{"compound": "Fe8Co2Si (100)", "space_group": "C2/m, #12", "system": "20.6 Å film", "method": "DFT (PBEsol)", "work function [eV]": 4.55}
{"compound": "MoMnFeAl", "space_group": "P4mm, #99", "system": "Ti_Mn center, 1 in 8", "method": "v2-sregTM", "density of states within about 0.4 eV of the Fermi level [states/eV per atom]": 0.632}
{"compound": "ScTiIrNi", "space_group": "F-43m, #216", "system": "Sc_Ir⁰ center, 32-atom cell", "method": "r2SCAN meta-GGA", "mean outward shift of the defect site's first shell of neighbours [Å]": 0.100, "largest shift of a host atom [Å]": 0.130}
{"compound": "Zr3Ti2Zn", "system": "(110)-oriented slab, about 9 Å thick, with V for the outermost Ti", "method": "DFT (PBEsol)", "density of states within about 0.2 eV of the Fermi level [states/eV per atom]": 1.234}